Calculated properties

Compound & Symmetry & Case & Theory & Remark & Result \\
\hline
ordered Hf$_{0.5}$Zr$_{0.5}$O$_2$ & No. 7 & H$_{\mathrm{i}}$–Sc$_{\mathrm{Hf}}$ pair, alloy with ordered site occupancies, energetically preferred defect structure taken separately for each charge & r²SCAN & not checked against measurements & ΔV$_{rel}$ (q = +1, E$_F$ = E$_V$) 2.0 Å³; trace of the relaxation volume tensor for q = +1, E$_F$ at the CBM 4.1 Å³ \\
4-layer GaS slab in the AbbA/BccB/CbbC/BaaB stacking order & - & registry given bottom first, anions in caps & optB86b-vdW & not checked against measurements & V_2 − V_1 (mean electrostatic potential at each layer's atoms, layers numbered from the bottom) -7.5 mV; V_3 − V_2 (mean electrostatic potential at each layer's atoms, layers numbered from the bottom) 0.0 mV; V_4 − V_3 (mean electrostatic potential at each layer's atoms, layers numbered from the bottom) -22.7 mV \\